In3Al2P3As2 (space group R3m), -1.2% biaxial strain in the (0001) plane by N12 -> harmonic mean of the directional hole effective masses 0.198 m0
MgHgZnCdS4 (space group Cm) by DFT-r2SCAN -> harmonic mean of the directional hole effective masses 0.376 m0
CoPtAl2 (space group P21), under uniaxial strain of +1.5% in the [100] direction, other dimensions fixed by DFT-PBEsol -> ⟨dNN⟩ 2.440 angstrom, minimum first-shell distance around Co 2.419 angstrom, longest Co–X distance (X = first-shell neighbor) 2.963 angstrom
chalcopyrite magnesium silicon nitride (space group I-42d) by LAK -> volume per atom 10.6 Å^3/atom
CrAu2 (space group I4/mmm), +2.4% uniaxial strain parallel to [001] by DFT-HSE06 -> magnetization M 0.00 μB/atom
hafnium oxide (space group Pca21), -1.5% uniaxial strain parallel to [001] by DFT-r2SCAN -> harmonic mean of the directional hole effective masses 1.952 m0, elastic strain energy 2.773 meV atom⁻¹, uniaxial stress (tension positive) -5.278 GPa
Cd3Hg2Se5 (space group Imm2) by SevenNet-0+D3(BJ) (machine-learned potential) -> volume per atom 29.1 Å^3/atom
CoNiV2Sb4 (space group P-31m) by DFT-r2SCAN -> volume per atom 18.2 Å^3/atom
MnAl (space group P4/mmm), -0.75% uniaxial strain along [001] by PBEsol+SOC -> near-Fermi-level density of states (DOS, window half-width ≈ 0.2 eV) 0.544 states/eV per atom, maximum local spin moment 2.257 Bohr magnetons, max. abs. orbital moment on a single atom 0.030 Bohr magnetons; vs experimental value: unstrained MnAl (τ, P4/mmm): ordered moment 1.94 μB (for Mn)
SrCo2O3 (space group Cmmm) by DFT-HSE06 (remark: doubtful) -> theoretical energy band gap 1.95 eV
Ba2SnTeS6 (space group Pmn21) by DFT-HSE06 -> theoretical energy band gap 1.43 eV
AgBi2PSe2 (space group I-4m2) by r2SCAN+rVV10 (remark: doubtful: it includes the strain energy of another functional's geometry) -> ΔHf 0.06 eV/atom